DFT results

crystal	method	remark	thermochemical threshold energy at 0 K [eV]
electron-impact cracking of FeCl$_2$(CO)$_3$ gas to FeCl(CO)$_3$⁺ + Cl + 2e⁻	r²SCAN-D4//ωB97X-D3(BJ)	not checked against measurements; a ground state's spin is unsure	10.50
gas-phase DI channel e⁻ + MnBr(CO)₂ → 2e⁻ + Mn(CO)₂⁺ + Br	r²SCAN-D4//ωB97X-D3(BJ)	not checked against measurements	10.47